high-pressure orthorhombic FeP4, (010) face, d_slab = 10.1 Å by HSE06 -> calculated band gap 1.17 eV [observed: bulk FeP4 (monoclinic, P21/c): band gap = 0.32 eV (300 K, thermal gap, twice the resistivity activation energy, resistivity vs temperature)]
ScAlGe in P4/nmm by HSE06 -> calculated band gap 0.00 eV
Ni2ZnPb4 in C2/m by HISS -> calculated band gap 0.00 eV
Cu2GeS2Se in Imm2, (010) surface, 16.8 Å film by PBEsol -> calculated band gap 0.00 eV
PbB2Se4 in I422, (100) face, d_slab = 14.8 Å by HISS+SOC -> calculated band gap 1.75 eV
HfSSe in C2/c, sheet, 1 layer by r2SCAN -> calculated band gap 1.22 eV
Ru6Pt in R-3m, (10-11) surface, 9.3 Å film by HSE12s -> calculated band gap 0.00 eV
Mg2PdSn2 in I41/amd, (101) face, d_slab = 9.1 Å by PBEsol -> calculated band gap 0.00 eV
AuAl in Pnma, (010) face, d_slab = 7.0 Å by HSE06 -> calculated band gap 0.00 eV [observed: bulk AuAl (monoclinic B31, P21/m): band gap = 0 eV (metallic, no gap)]
ordered Ba0.5Ca0.5F in R-3m by HSEsol -> calculated band gap 0.00 eV
ilmenite-type ZnGeO3 in R-3, (10-11) face, d_slab = 4.1 Å by LDA -> calculated band gap 2.26 eV
Ba3Pd2Ge4 in C2/m, (110) surface, 15.9 Å film by HSE12s -> calculated band gap 0.00 eV